| formula | space group | system | functional | result |
|---|---|---|---|---|
| (110) ordered MnGa0.5Al0.5 surface | Pmmm, orthorhombic | 6.5 Å film | DFT-r2SCAN | density of states at the Fermi energy 0.721 states/eV per atom; spin polarisation near the Fermi level -35.54 %; max. atomic spin moment ms 3.586 Bohr magnetons |
| ZrTiSe4 | P2/m | - | DFT (LDA) | density of states at the Fermi energy 0.233 states/eV per atom |
| alpha-MoSi2 | I4/mmm | (110) surface, 9.0 Å film | DFT-PBEsol | density of states at the Fermi energy 0.365 states/eV per atom |
| TaSe2 | P63/mmc, hexagonal | ultrathin sheet, 2 layers | DFT-PBE | density of states at the Fermi energy 0.905 states/eV per atom |